Within HSE06 with spin–orbit coupling, electrons in SrTiSi2O7 (Cmcm) is found to have a Seebeck coefficient (1e+18 cm⁻³ doping, 300 K) of -722 uV/K, a Seebeck coefficient (1e+19 cm⁻³ doping, 300 K) of -523 uV/K, a Seebeck coefficient (1e+20 cm⁻³ doping, 300 K) of -327 uV/K and a Seebeck coefficient (1e+21 cm⁻³ doping, 300 K) of -147 uV/K.